Simulation summary

amorphous SiO2 with 4.1 OH/nm², reaction [C5H13O2Si]* + Mo(cht)(CO)3 → [C5H13O2Si]Mo(cht)(CO)2* + CO (Mo(cht)(CO)3 = tricarbonyl(cycloheptatriene)molybdenum) at a full inhibitor layer of trimethoxy(propyl)silane (bound by Si(nPr)(OMe)3 + H* → SiC5H13O2* + CH4O; 2.8 per nm²), less one molecule per cell,, 1.45 nm² cell, gas at 10 Pa / transition-state theory on HSE06-D3(BJ)//r2SCAN+rVV10 (remark: not checked against measurements; from a constrained structure, not a true saddle; one patch of a glass that a learned potential made; the constraint may raise the top; the slab has a lower form; with estimated vibrations) / log10 of the forward rate constant from the adsorbed state (s⁻¹) at 250 °C -8.2